Simulation summary

Calculations on the titanium vanadium oxide Ti3VO8 (space group Cm) with B3LYP yield a magnetization M of 0.08 μB per atom.
With DFT-PBE, we obtain for a neutral vacancy on the antimony sublattice in lanthanum antimonide La4Sb3 (space group I-43d) (28-atom host supercell) a DOS within ~0.4 eV of E_F of 1.057 states/eV per atom.
With PET-OMAD-S (machine-learned potential), we obtain for Tl2ZnGeSe4 (space group I-42m) (remark: without LO-TO splitting) a maximum zone-center phonon frequency (no LO-TO splitting) of 271 cm-1.
Calculations on neutral hydrogen at an interstitial site in silicon(IV) oxide (SiO2) (space group P1) (24-atom host supercell) with HSE06@PBE yield a computed width of the largest electronic gap close to E_F of 6.706 eV, a computed occupied-unoccupied gap of 6.706 eV, a net spin magnetisation per cell of 1 Bohr magnetons and a maximum local spin moment of 0.264 Bohr magnetons. When undoped SiO2 (amorphous, fused silica) is measured, the band gap is 9.0 eV (298 K).
Calculations on the (110) surface of zinc-blende GaP (space group F-43m) (9.6 Å film) with LAK (remark: doubtful: it includes the strain energy of another functional's geometry) yield a specific surface energy of 0.93 J m⁻². Experimentally, it has a surface energy of 0.94 J/m² ((110) face, fracture energy, fracture experiments).
With DFT-PBE, we obtain for PdCuSiGe3 (space group R3m) an average volume per atom of 17.5 Å³/atom.
Calculations on a neutral indium antisite on the gallium site (site 1 of 3) in ordered In0.4Ga0.6As (space group R3m) (supercell size: 30 atoms, reference: pure elements) with PET-MAD-S 1.6+D3(BJ) (machine-learned potential) yield a defect formation enthalpy ΔH_f of 0.09 eV.
Calculations on a Hf3CN2(001) slab (space group Immm) (d_slab = 9.6 Å) with DFT-PBEsol yield a specific surface energy of 2.83 J m⁻².
Calculations on Mn3Co3S2O4 (space group C2/m) with DFT-PBEsol yield a crystallographic density D_x of 6.463 g/cm^3, a mean NN distance of 2.037 Å, an a of 5.290 Å, a b lattice parameter of 8.530 Å, a c of 5.427 Å and a ∠(a, c) of the conventional cell of 99.73 deg.
With optB88-vdW, we obtain for W3GeSi5 (space group Fmm2) (remark: doubtful: it includes the strain energy of another functional's geometry) a heat of formation of -0.10 eV/atom.
Calculations on As substituting for S (next to 3 Cr) in MoCrS4 (space group P-6m2) (25% As) with LDA (VWN) (remark: doubtful: the moment doesn't fit the electron count, so bands are partly filled on this k-mesh) yield a computed occupied-unoccupied gap of 0.000 eV.
With RPBE+D3, we obtain for a hcp elemental cadmium(10-10) slab (d_slab = 5.1 Å) a work function φ of 3.82 eV. In the lab, Cd (hexagonal close-packed, P63/mmc) shows a work function of 4.07 eV (photoelectric).